## GaSbO$_4$ (gallium antimonate) (I4$_1$md, tetragonal)
DFT (r2SCAN) results
m*$_{DOS}$,e: 0.26 m0
m*$_e$ along the lightest axis: 0.23 m0
m*$_e$ along the heaviest axis: 0.28 m0
energy separation to the next conduction band at the CBM: 3.29 eV
hole DOS mass: 1.52 m0
minimum eigenvalue of the hole effective-mass tensor: 1.40 m0

## stannite Cu$_2$ZnSiTe$_4$ (I$\bar{4}$2m, tetragonal)
r2SCAN+rVV10 results
m*$_{DOS}$,e: 0.36 m0
m*$_e$ along the lightest axis: 0.21 m0
m*$_e$ along the heaviest axis: 0.28 m0
energy separation to the next conduction band at the CBM: 1.20 eV
hole DOS mass: 0.95 m0
minimum eigenvalue of the hole effective-mass tensor: 0.41 m0